First-principles data

At the PBE+D3(BJ) level, RbLaCl4 [R-3m, no. 166] shows an average volume per atom of 31.1 Å3/atom.
At the r2SCAN+SOC level, PtPdSi2 [Pmc21, no. 26] shows a ΔE_f of -0.59 eV/atom.
At the r2SCAN+D3(BJ) level, silver-site cadmium in silver nitrite [Imm2, no. 44] (1 in 8) (remark: doubtful: the moment doesn't fit the electron count, so bands are partly filled on this k-mesh) shows a theoretical largest E_g near the Fermi energy of 1.123 eV and a theoretical E_gap (HOMO-LUMO) of 0.000 eV.
At the TPSS level, the (110) surface of ZrSnS4 [Imma] (10.2 Å film) shows a VBM depth below vacuum of 6.19 eV.
At the rev-vdW-DF2 level, HfTaSe3Te [Pm] shows a DOS within ~0.4 eV of E_F of 0.415 states/eV per atom.
At the GGA-PBEsol level, InAl5N6 [Cm, no. 8] shows a unit-cell edge length a of 16.59 Å, a cell parameter along the b axis of 3.169 Å and a cell parameter along the c axis of 5.119 Å.
According to DFT-LDA, a sheet of TaSnSe4 [P2/m] (1 layer) has a DOS within ~0.2 eV of E_F of 0.442 states/eV per atom.
According to r²SCAN, Ti5VO10 [Amm2] (remark: doubtful: it includes the strain energy of another functional's geometry) has a ΔE_f of -3.15 eV/atom.
At the HSEsol level, the ilmenite-type magnesium metatitanate(0001) surface (9.4 Å film) shows a VBM depth below vacuum of 5.21 eV.
At the GGA-PBE level, the Cs2ClBr(10-10) surface [R-3m, no. 166] (5.9 Å film) shows an electron affinity (EA) of 1.45 eV.
At the GGA-PBEsol level, iron-site magnesium in KFeSe2 [C2/c, no. 15] (1 in 8) shows a unit-cell edge length a of 7.190 Å, a cell parameter along the b axis of 11.39 Å, a cell parameter along the c axis of 5.560 Å, an average bond length at the dopant site (4 nearest neighbors) of 2.528 Å and a per-atom volume change ΔV/V_0 of 2.322 %.
At the HSE level, Hg3S2Se [Cm, no. 8] shows a theoretical smallest valence-to-conduction band gap at the same k-point of 0.164 eV.
According to GGA-PBEsol, platinum dibismuthide [I4/mmm, no. 139] (remark: without LO-TO splitting) has a highest optical phonon frequency at Γ of 100 cm^-1.
At the r²SCAN level, a (110)-oriented film of cesium iodide (about 10 Å thick) shows an electron affinity (EA) of 1.18 eV.
At the PET-OMat-S (machine-learned potential) level, a neutral chlorine-on-bromine antisite defect in Na2BrCl [P4/mmm, no. 123] (32-atom cell, from the pure elements) shows a ΔE_f of -0.56 eV.
According to PET-OMAD-S (machine-learned potential), the W2Mo(001) surface [Fmmm, no. 69] (20.2 Å film) has a γ_surf of 3.46 J/m^2.